Computed values

formula	symmetry	theory	volume [Å3/atom]
NiBi2	Pbcm, No. 57	r²SCAN+rVV10	24.0